- La3NPBi (P21/m, no. 11), neutral La vacancy defect (5-fold site), 24-atom cell, chemical potentials of the pure elements: OFR2 (remark: doubtful: it includes the strain energy of another functional's geometry) defect formation energy 5.17 eV